## CrSrO4 [Ia-3d]
r2SCAN+rVV10 results
volumetric mass density: 3.77 g/cc
energy relative to the most stable decomposition products: 98 meV per atom
cohesive energy (E_coh): 5.34 eV atom⁻¹
expt.: CrSrO4 (monoclinic, P21/c): density = 3.9 g/cm³ (288 K)

## IrAl2Cu3O6 [C2/m]
r2SCAN+U results
bulk elastic modulus: 186 GPa

## TeSe2O6 [P21/c]
HSE06 results
V/N: 16.9 Å3/atom

## GeAs [C2/m]
r2SCANh results
V/N: 25.3 Å3/atom

## ZnSiN2 [Pmc21]
HSE06, of the electrons alone, at long wavelengths results
refractive index (RI): 2.150
birefringence Δn: 0.045
expt.: ZnSiN2 (Pna21): refractive index = 2.179 (film, at 676.4 nm, in the basal plane, TE min guided mode, assumed to be n_x)

## V6RuUCu4O24 [P21/c]
r2SCAN+U+rVV10 results
ΔEf: -1.93 eV atom⁻¹

## NiSr [P63/mmc], NSP calculation
r2SCAN+rVV10 results
volumetric mass density: 4.34 g/cc
cohesive energy (E_coh): 3.44 eV atom⁻¹
D(EF): 0.95 per eV per atom

## Cd3I5 [C2/m]
r2SCAN+rVV10 results
bulk elastic modulus: 14 GPa

## Sr4GeN4 [C2/c], (021) face
r²SCAN results
E_surf: 0.74 J m⁻²

## Zr3HfO8 [P-1]
r²SCAN results
volumetric mass density: 6.84 g/cc
energy relative to the most stable decomposition products: 0 meV per atom
cohesive energy (E_coh): 7.60 eV atom⁻¹

## HfGe [P63/mmc]
r²SCAN results
total magnetic moment per atom: 0.00 μB/atom

## Ba3Sr3RhSb2 [P-62m]
r²SCAN results
volumetric mass density: 4.95 g/cc
energy relative to the most stable decomposition products: 42 meV per atom
cohesive energy (E_coh): 3.24 eV atom⁻¹
D(EF): 0.06 per eV per atom

## Ir3LaB [R3m]
r²SCAN results
calculated bandgap: 0.00 eV

## Zn2NCl [P-3m1]
r2SCAN+D4 results
volumetric mass density: 4.71 g/cc
energy relative to the most stable decomposition products: 142 meV per atom

## SrLi2GeO4 [P3121]
r²SCAN results
total magnetic moment per atom: 0.00 μB/atom

## LaY2S4 [R-3m], (0001) surface
r2SCAN+rVV10 results
E_surf: 0.12 J m⁻²

## Hf4La3KSb2Te2O24 [P-3]
r²SCAN results
bulk elastic modulus: 89 GPa

## Pt3Zr3Sb4 [I-43d]
r²SCAN results
G: 53 GPa
elastic modulus: 141 GPa

## Mo3Hg2IBr7 [P-1]
r2SCAN+rVV10 results
calculated direct gap Eg^dir: 1.86 eV

## Al6Ga4Mg3Sr4Li3N15 [P1]
r²SCAN results
ΔEf: -1.03 eV atom⁻¹

## Y7CaSi8Te24 [R3]
r2SCAN+rVV10 results
G: 14 GPa
elastic modulus: 35 GPa

## BSe [R-3m]
HSE06 results
calculated direct gap Eg^dir: 4.16 eV
calculated Eg (with SOC): 3.34 eV
volumetric mass density: 4.04 g/cc
energy relative to the most stable decomposition products: 20 meV per atom

## BiNiLa3 [Pnma], (001) face, NSP calculation
r²SCAN results
E_surf: 0.74 J m⁻²

## GaAl2P3 [Cmc21], Si on P's site
the study of a defect (r2SCAN, against HSE06's band edges) results
defect formation energy at mid-gap under the most favorable growth conditions: 0.97 eV

## C2F4 [P21/c]
a fit to the RPA's screening (on r2SCAN's bands) results
reciprocal screening length: 1.41 Å⁻¹

## ZrYb4N4 [C2/m]
r²SCAN results
remark: the magnetic order is undecided
total magnetic moment per atom: 0.24 μB/atom

## Mo6AlS8 [P1]
PBEsol results
bulk elastic modulus: 91 GPa

## stannite CdAg2GeSe4, neutral missing Ge atom, Ge-rich limit
r2SCAN+rVV10 results
defect formation energy: 3.29 eV

## V4Ni4Mg7O17 [P-1]
HSE06 results
calculated bandgap: 3.05 eV

## Nb35MgN18 [Cm]
r²SCAN results
total magnetic moment per atom: 0.00 μB/atom

## Ga37Zn17V9Ti9 [Immm]
r²SCAN results
G: 69 GPa
elastic modulus: 171 GPa

## Co4Zr3Ge2Si2 [Immm]
r²SCAN results
average energy of a set of vacancies: 2.23 eV